DFT results

| Crystal | Symmetry | Case | Method | Remark | Result |
|---|---|---|---|---|---|
| MoOCl3 adsorbed on Mo(110) | - | - | rev-vdW-DF2 | this method missed its lab check on binding energies; some starts fell apart, so it may be short-lived | harmonic free energy of adsorption at 10 Pa (200 °C) -3.83 eV; harmonic free energy of adsorption at 10 Pa (300 °C) -3.53 eV; harmonic free energy of adsorption at 10 Pa (400 °C) -3.22 eV |
| am-InGaZnO4 | - | In atom (bonded to 5 O; 2.78 Å from the defect) at interstitial H (charge +1; as a hydroxyl; nearest metals Ga at 2.4 Å, Ga at 2.6 Å, In at 2.7 Å, In at 2.8 Å and In at 2.8 Å) | DFT-r2SCAN | not checked against measurements; a learned potential made the glass; without the cell's charged background, about 0.2 eV higher per unit of positive charge; with the core hole its sign may differ | initial-state In 1s binding-energy shift (relative to its element's mean in the defect-free film) 0.35 eV; initial-state In 1s binding-energy shift (relative to the same atom without the defect) 0.11 eV |
| gas-phase reaction Al(MeCp)Cl2 → AlHCl2 + cyclo[C(CH2)CHCHCHCH] | - | - | CCSD(T)//PBE0-D3(BJ) | the same calculation in ωB97M-V missed its lab check on main-group barriers; a bond opens before this saddle, over an unknown barrier | activation enthalpy at 298 K (one step) 209.9 kJ/mol |
| gas-phase reaction PH2(tBu) + HF → PH2F + isobutane | - | - | ωB97M(2)//PBE0-D3(BJ) | - | reaction enthalpy at 298 K -23.8 kJ/mol |
| Hf2Si | I4/mcm, tetragonal | Hf_i center | RPBE + dilute-defect thermodynamics | not checked against measurements | effective formation energy at low temperature (stoichiometric crystal) 7.37 eV |
| bare Si(100) p(2×2) surface with tilted dimers | - | surface Si atom (bonded to 3 Si, and to Cl of the adsorbate; 0.3 Å below the adsorbate-free surface's top heavy atom; one of 2 alike) beside reacted SOCl2 (split into OS (on Si) and 2 × Cl (on Si)), coverage = 0.85/nm2 | HSE06 ΔSCF on r2SCAN+rVV10 geometries | its lab check passed, but had no case like this; other products may be lower | core-level Si 2p3/2 binding energy (from the vacuum level of the adsorbate-free surface, calibrated to one measured line) 105.08 eV; core-level Si 2p3/2 binding-energy shift (relative to the substrate's own line) 0.79 eV |
| alpha-quartz SiO2 | P3221 | C on O's site, charge +1, spin 1/2, about C1 symmetry, nucleus: O with 2 Si at 1.61 Å, 2.84 Å from the atom with the most spin | DD-PBE0 on HSE06 geometries | this charge is never the stable one | isotropic ¹⁷O hyperfine coupling a -9.97 MHz; axial ¹⁷O hyperfine coupling b (A∥ = a + 2b) -3.59 MHz; quadrupole coupling eQVzz/h of ¹⁷O -5.39 MHz; net spin on the atom (in its Voronoi cell) 0.020 electrons |
| gaseous GeH3(NHMe) | - | name: (methylamino)germane | ωB97M-V without VV10//ωB97X-D3(BJ) | not checked against measurements | mean static electronic polarizability 8.18 Å³ |
| am-In2O3 | - | In atom (bonded to 5 O; 3.75 Å from the defect) at interstitial H (charge -1; as a hydroxyl; nearest metals In at 2.7 Å, In at 2.9 Å, In at 2.9 Å, In at 3.0 Å and In at 3.2 Å) | HSE06 on r2SCAN geometries | such values missed their lab check, which had only other elements; a learned potential made the glass; the structure isn't a minimum in HSE06; it may ionize in a larger cell; metals trap two of the electrons, and in HSE06 such forms are almost never as stable as charge +1; includes a lasting rearrangement of the glass | quadrupole coupling C_Q of ¹¹⁵In -174 MHz |
| HfO2 | Pca21 | interstitial H, charge 0, spin 1/2, about C1 symmetry, nucleus: Hf with 7 O at 2.08 to 2.25 Å and 1 H at 2.54 Å, 2.54 Å from the atom with the most spin | r2SCAN on HSE06 geometries | hardly checked against measurements for such a metal; this charge is never the stable one; the electron may be partly the host's own; the orbital term is left out, and may be large; the isotropic part lacks core polarization | isotropic ¹⁷⁷Hf hyperfine coupling a 7.59 MHz; axial ¹⁷⁷Hf hyperfine coupling b (A∥ = a + 2b) 8.63 MHz |
| (0001) face of beta-Si3N4 carrying 6.0 NH2 sites and 6.0 NH sites per nm² | - | band of the scissor of NH2 bonded to Si (4 modes per cell) at the reacting site before the step N-H* + Hf(MeCp)2Me(OMe) → N-Hf(MeCp)2(OMe)* + CH4, 1.5 nm² per periodic cell | rev-vdW-DF2 | not checked against measurements | infrared intensity (per cell, field normal to the surface) 110 km/mol |
| zinc-blende AlAs | F-43m | W on Al's site | r2SCAN with HSE06 band edges | - | zero phonon line (hole capture at charge 0) 1.48 eV; relaxation energy (hole capture at charge 0) 0.20 eV; mean phonon energy (hole capture at charge 0) 33 meV; lower bound on the Huang Rhys factor (hole capture at charge 0) 6.1; classical barrier to nonradiative capture (hole capture at charge 0) 2.04 eV; emission width at 300 K (hole capture at charge 0) 0.26 eV |
| amorphous Al2O3 surface with an OH density of 7.2 nm⁻² | - | inhibitor layer of benzoic acid (bound by PhCOOH + OH* → C7H5O2* + H2O), in-plane cell area 1.11 nm² | rev-vdW-DF2//r2SCAN+rVV10 | r2SCAN+rVV10 missed its lab check on layers' densities and losses; one patch of a glass that a learned potential made; the slab has a lower form | saturation coverage (until sites run out or further molecules gain over 1.0 eV less than the first) 4.5 molecules per nm² |
| α-Ge | - | F_i-H_i associate, at the measured lattice, charge 0, C3v symmetry, local vibrational mode: the highest of 3, mainly a stretch of Ge-H | DFT-r2SCAN | the structure may be metastable in r2SCAN; rough, as the stretch pulls hard on its neighbours | isotope shift of the harmonic wavenumber (D in place of the defect's H) -597.2 cm-1; harmonic H/D wavenumber ratio (D in place of the defect's H) 1.408 |
| gas-phase dissociative electron attachment e⁻ + Rh(MeCp)(C2H4) → Rh(C2H4) + MeCp⁻ | - | - | PBE0-D3(BJ)//ωB97X-D3(BJ) | not checked against measurements | thermochemical threshold energy at 0 K 1.59 eV |
| gas-phase ion-pair formation e⁻ + 4-MeC6H4NH2 → C7H7⁺ (SMILES Cc1cc[c]cc1) + NH2⁻ + e⁻ | - | parent molecule: 4-methylaniline | ωB97M-V//ωB97X-D3(BJ) | not checked against measurements | thermochemical threshold energy at 0 K 11.77 eV |